Computed values

| Crystal | Space group | Case | Functional | Volume [Å³ per atom] |
|---|---|---|---|---|
| Ba$_3$P | P6$_3$/mcm | - | AM05 | 50.6 |
| W$_2$Mo$_2$Ru$_3$Rh | Pm | -3.6% uniaxial deformation along [100] | r2SCAN meta-GGA | 14.5 |